Crystal  Space group  System  Theory  CTE anisotropy Δα (max − min over a, b and c) between 300 K and 1200 K, from MD using a universal MLIP [10⁻⁶/K]
NiSnSb2 (nickel tin antimonide)  P-1, #2  temperature: 1200  PET-MAD  1.7